{"compound": "parallel-aligned GaS homobilayer with AbbA-BccB stacking order", "system": "biaxial strain ε = +4%, site order: bottom to top, uppercase = anion", "method": "HSE06-D3(BJ) on r2SCAN+rVV10 geometries", "remark": "not checked against measurements", "ΔV (top vacuum − bottom vacuum) [mV]": 8.4}
{"compound": "a bilayer of HfSSe (Se-Hf-S from the bottom) on HfS2 in AbC CaB stacking", "system": "sites lettered from the bottom, anions in capitals, strained to a common lattice", "method": "optB86b-vdW", "remark": "not checked against measurements", "ΔV (top vacuum − bottom vacuum) [mV]": 25.8}
{"compound": "bilayer of GaSe-type GaInS2 (S-Ga-In-S from the bottom) on PtSe2 midway between AbC AccA and AbC BaaB stacking", "system": "stacking listed bottom to top, anions in uppercase, layers strained to a common in-plane lattice constant", "method": "optB86b-vdW", "remark": "not checked against measurements", "ΔV (top vacuum − bottom vacuum) [mV]": -271.5}
{"compound": "antiparallel bilayer of H-WTe2 on PtS2 in AbC AcA stacking", "system": "stacking listed bottom to top, anions in uppercase, layers strained to a common in-plane lattice constant", "method": "HSE06-D3(BJ) on r2SCAN+rVV10 geometries", "remark": "not checked against measurements", "ΔV (top vacuum − bottom vacuum) [mV]": 326.6}
{"compound": "a bilayer of ZrSSe (Se-Zr-S from the bottom) on PtSe2 in AbC BcA stacking", "system": "sites lettered from the bottom, anions in capitals, strained to a common lattice", "method": "optB86b-vdW", "remark": "not checked against measurements", "ΔV (top vacuum − bottom vacuum) [mV]": 1.6, "frequency of the shearing vibration between rigid layers [cm-1]": 12.3, "out-of-plane rigid-layer mode frequency [cm-1]": 30.3}
{"compound": "antiparallel heterostructure with CdI2-type ZnBr2 as the upper layer and HfSe2 as the lower layer, AbC AcB stacked", "system": "stacking listed bottom to top, anions in uppercase, layers strained to a common in-plane lattice constant", "method": "rev-vdW-DF2", "remark": "not checked against measurements", "ΔV (top vacuum − bottom vacuum) [mV]": 119.8, "frequency of the shearing vibration between rigid layers [cm-1]": 14.1, "out-of-plane rigid-layer mode frequency [cm-1]": 28.4}
{"compound": "AbA BcB-stacked Janus bilayer MoSSe (S-Mo-Se/Se-Mo-S)", "system": "biaxial strain ε = -4%, site order: bottom to top, uppercase = anion", "method": "optB86b-vdW", "remark": "not checked against measurements", "ΔV (top vacuum − bottom vacuum) [mV]": -21.2, "frequency of the shearing vibration between rigid layers [cm-1]": 17.2, "out-of-plane rigid-layer mode frequency [cm-1]": 31.2, "K-point splitting of the top two valence bands [meV]": 27, "mean on-site electrostatic potential of the top layer with respect to that of the bottom layer [mV]": -18.1}
{"compound": "two-layer HfSSe on ZrS2 heterostructure in the AbC CaB stacking, with S-Hf-Se sequence from the bottom in the top layer", "system": "stacking listed bottom to top, anions in uppercase, layers strained to a common in-plane lattice constant", "method": "rev-vdW-DF2", "remark": "not checked against measurements", "ΔV (top vacuum − bottom vacuum) [mV]": 27.2}
{"compound": "bilayer of GaSe-type Ga2SSe (Se-Ga-Ga-S from the bottom) on PtSe2 in AbC AccA stacking", "system": "stacking listed bottom to top, anions in uppercase, layers strained to a common in-plane lattice constant", "method": "optB86b-vdW", "remark": "not checked against measurements", "ΔV (top vacuum − bottom vacuum) [mV]": -24.1, "frequency of the shearing vibration between rigid layers [cm-1]": 15.2, "out-of-plane rigid-layer mode frequency [cm-1]": 25.5}
{"compound": "AbbA AcB antiparallel bilayer of CdI2-type ZnCl2 on GaS", "system": "stacking listed bottom to top, anions in uppercase, layers strained to a common in-plane lattice constant", "method": "HSE06-D3(BJ) on r2SCAN+rVV10 geometries", "remark": "not checked against measurements", "ΔV (top vacuum − bottom vacuum) [mV]": 29.4}
{"compound": "bilayer of α-In2Se3-type In2Te3 (fourfold side down) midway between AbBcA BaAcB and AbBcA CbBaC stacking", "system": "registry given bottom first, anions in caps", "method": "optB86b-vdW", "remark": "not checked against measurements; rough, as the gap is nearly or fully closed; a layer's own planes slip at some shifts, so it may keep its form only by symmetry", "ΔV (top vacuum − bottom vacuum) [mV]": -1394.1}
{"compound": "stack of two α-In2Se3-type Al2Te3 quintuple layers in the AcBbA BcCaB configuration with their tetrahedrally coordinated sides toward the van der Waals gap", "system": "registry given bottom first, anions in caps", "method": "optB86b-vdW", "remark": "not checked against measurements", "ΔV (top vacuum − bottom vacuum) [mV]": -18.2, "frequency of the shearing vibration between rigid layers [cm-1]": 11.8, "out-of-plane rigid-layer mode frequency [cm-1]": 21.0, "mean on-site electrostatic potential of the top layer with respect to that of the bottom layer [mV]": -22.1}
{"compound": "bilayer of BiTeCl (Te-Bi-Cl from the bottom) in AbC BaC stacking", "system": "registry given bottom first, anions in caps", "method": "HSE06-D3(BJ) on r2SCAN+rVV10 geometries", "remark": "not checked against measurements", "ΔV (top vacuum − bottom vacuum) [mV]": -2015.4}
{"compound": "parallel bilayer of CdI2-type ZnBr2 on PtSe2 in AbC CaB stacking", "system": "stacking listed bottom to top, anions in uppercase, layers strained to a common in-plane lattice constant", "method": "optB86b-vdW", "remark": "not checked against measurements", "ΔV (top vacuum − bottom vacuum) [mV]": 107.9}
{"compound": "In2SeTe bilayer of GaSe-type layers in AbbA BccB stacking, the lower layer Te-In-In-Se and the upper Se-In-In-Te from the bottom", "system": "registry given bottom first, anions in caps", "method": "HSE06-D3(BJ) on r2SCAN+rVV10 geometries", "remark": "not checked against measurements", "ΔV (top vacuum − bottom vacuum) [mV]": 27.6}
{"compound": "two-layer PtSSe on PtS2 heterostructure in the AbC BaC stacking, with Se-Pt-S sequence from the bottom in the top layer", "system": "stacking listed bottom to top, anions in uppercase, layers strained to a common in-plane lattice constant", "method": "rev-vdW-DF2", "remark": "not checked against measurements", "ΔV (top vacuum − bottom vacuum) [mV]": -595.0, "frequency of the shearing vibration between rigid layers [cm-1]": 17.8, "out-of-plane rigid-layer mode frequency [cm-1]": 28.3}
{"compound": "bilayer of GaSe-type GaInS2 (S-Ga-In-S from the bottom) on ZrS2 in AbC BccB stacking", "system": "stacking listed bottom to top, anions in uppercase, layers strained to a common in-plane lattice constant", "method": "HSE06-D3(BJ) on r2SCAN+rVV10 geometries", "remark": "not checked against measurements", "ΔV (top vacuum − bottom vacuum) [mV]": -443.1}
{"compound": "a bilayer of BiTeI (Te-Bi-I from the bottom) in AbC AbC stacking", "system": "sites lettered from the bottom, anions in capitals", "method": "optB86b-vdW", "remark": "not checked against measurements", "ΔV (top vacuum − bottom vacuum) [mV]": -798.8, "frequency of the shearing vibration between rigid layers [cm-1]": 12.6, "out-of-plane rigid-layer mode frequency [cm-1]": 21.0}
{"compound": "antiparallel-oriented AlSe-on-HfSe2 heterobilayer (GaSe-type AlSe), AbC-AccA", "system": "stacking listed bottom to top, anions in uppercase, layers strained to a common in-plane lattice constant", "method": "HSE06-D3(BJ) on r2SCAN+rVV10 geometries", "remark": "not checked against measurements", "ΔV (top vacuum − bottom vacuum) [mV]": 43.3}
{"compound": "bilayer of GaSe-type Ga2SeTe (Te-Ga-Ga-Se from the bottom) on SnSe2 in AbC CaaC stacking", "system": "stacking listed bottom to top, anions in uppercase, layers strained to a common in-plane lattice constant", "method": "HSE06-D3(BJ) on r2SCAN+rVV10 geometries", "remark": "not checked against measurements", "ΔV (top vacuum − bottom vacuum) [mV]": -293.3}
{"compound": "bilayer of H-WSTe (S-W-Te from the bottom) on H-WSTe (Te-W-S from the bottom) in AbA BcB stacking", "system": "registry given bottom first, anions in caps", "method": "rev-vdW-DF2", "remark": "not checked against measurements", "ΔV (top vacuum − bottom vacuum) [mV]": -86.6, "frequency of the shearing vibration between rigid layers [cm-1]": 15.7, "out-of-plane rigid-layer mode frequency [cm-1]": 27.2, "K-point splitting of the top two valence bands [meV]": 88, "mean on-site electrostatic potential of the top layer with respect to that of the bottom layer [mV]": -86.5}
{"compound": "bilayer of boron phosphide on MoSSe (S-Mo-Se from the bottom) in AbA Bc stacking", "system": "stacking listed bottom to top, anions in uppercase, layers strained to a common in-plane lattice constant", "method": "optB86b-vdW", "remark": "not checked against measurements", "ΔV (top vacuum − bottom vacuum) [mV]": 885.0, "frequency of the shearing vibration between rigid layers [cm-1]": 30.3, "out-of-plane rigid-layer mode frequency [cm-1]": 58.0}
{"compound": "AbC/CbA-stacked SnSSe over PtSe2 (S, Sn and Se planes from the bottom up)", "system": "stacking listed bottom to top, anions in uppercase, layers strained to a common in-plane lattice constant", "method": "HSE06-D3(BJ) on r2SCAN+rVV10 geometries", "remark": "not checked against measurements", "ΔV (top vacuum − bottom vacuum) [mV]": 356.4}
{"compound": "bilayer of PtSSe (S-Pt-Se from the bottom) in AbC BcA stacking", "system": "registry given bottom first, anions in caps", "method": "HSE06-D3(BJ) on r2SCAN+rVV10 geometries", "remark": "not checked against measurements", "ΔV (top vacuum − bottom vacuum) [mV]": 1428.8}